We ran DFT-r2SCAN on Mg14VZn (Amm2) and found that its mean Bader charge (V) is -3.56 e and its mean Bader charge (Zn) is -2.11 e.